ωB97M-V/SMD//B3LYP-D4 run on intermediate in the aqueous cleavage of the In-Sb bond of In(OH)2(H2O)-SbH2 (a cluster model of InSb) by water, 3 further explicit waters, in pure water, hydrolysis; at this point: with the bond whole and no new group other than water on the metal finished: In-Sb Wiberg bond order (bond to the leaving group) = 0.42, IAO atomic charge at the In centre = 1.47 e, net atomic charge of the leaving Sb from IAO population analysis = 0.51 e
ωB97M-V/SMD//B3LYP-D4 run on second TS in the aqueous In-Sb bond-breaking reaction between HF and the InCl2(H2O)-SbH2 cluster model of InSb, 3 further explicit waters, etchant at 1 mol/L, a path on which the metal first binds the new group; at this point: H transfer finished: In-Sb Wiberg bond order (bond to the leaving group) = 0.82, IAO atomic charge at the In centre = 1.09 e, net atomic charge of the leaving Sb from IAO population analysis = 0.51 e
ωB97M-V/SMD//B3LYP-D4 run on first transition state (TS1) along the pathway by which H3PO4 breaks the In–Sb bond of In(OH)2(H2O)-SbH2 (a cluster representing InSb) in water, 3 further explicit waters, etchant at 1 mol/L, a path on which the metal first binds the new group; at this point: In-O forms finished: In-Sb Wiberg bond order (bond to the leaving group) = 1, IAO atomic charge at the In centre = 1.23 e, net atomic charge of the leaving Sb from IAO population analysis = 0.12 e, bond order (Wiberg) of the nascent In–O bond = 0.13
ωB97M-V/SMD//B3LYP-D4 run on second transition state in the aqueous cleavage of the In-Sb bond of In(OH)2(H2O)-SbH2 (a cluster model of InSb) by acid hydrolysis with H3O⁺, 3 further explicit waters, etchant at 1 mol/L, hydrolysis; at this point: In-Sb breaks finished: In-Sb Wiberg bond order (bond to the leaving group) = 0.21, IAO atomic charge at the In centre = 1.61 e, net atomic charge of the leaving Sb from IAO population analysis = 0.42 e
ωB97M-V/SMD//B3LYP-D4 run on intermediate in the aqueous cleavage of the In-Sb bond of InCl2(H2O)-SbH2 (a cluster model of InSb) by water, 3 further explicit waters, in pure water, hydrolysis; at this point: with the bond whole and no new group other than water on the metal finished: In-Sb Wiberg bond order (bond to the leaving group) = 0.48, IAO atomic charge at the In centre = 1.18 e, net atomic charge of the leaving Sb from IAO population analysis = 0.53 e
ωB97M-V/SMD//B3LYP-D4 run on first transition state (TS1) along the pathway by which HF breaks the In–Sb bond of InCl2(H2O)-SbH2 (a cluster representing InSb) in water, 3 further explicit waters, etchant at 1 mol/L, a path on which the metal first binds the new group; at this point: In-F forms finished: In-Sb Wiberg bond order (bond to the leaving group) = 0.98, IAO atomic charge at the In centre = 0.96 e, net atomic charge of the leaving Sb from IAO population analysis = 0.15 e, bond order (Wiberg) of the nascent In–F bond = 0.14
ωB97M-V/SMD//B3LYP-D4 run on second intermediate species formed as HCl splits the indium–antimony bond of In(OH)2(H2O)-SbH2 (a cluster mimicking InSb) in aqueous solution, 3 further explicit waters, etchant at 1 mol/L, its parts already together, a path on which the metal first binds the new group; at this point: with the bond whole and a new group other than water on the metal finished: In-Sb Wiberg bond order (bond to the leaving group) = 0.46, IAO atomic charge at the In centre = 1.33 e, net atomic charge of the leaving Sb from IAO population analysis = 0.52 e, In–Cl Wiberg index for the newly created bond = 0.68
ωB97M-V/SMD//B3LYP-D4 run on the first intermediate in the aqueous cleavage of the In-Sb bond of In(OH)2(H2O)-SbH2 (a cluster model of InSb) by HCl, 3 further explicit waters, etchant at 1 mol/L, its parts already together, a path on which the metal first binds the new group; at this point: with the bond whole and a new group other than water on the metal finished: In-Sb Wiberg bond order (bond to the leaving group) = 1, IAO atomic charge at the In centre = 1.08 e, net atomic charge of the leaving Sb from IAO population analysis = 0.14 e, In–Cl Wiberg index for the newly created bond = 0.66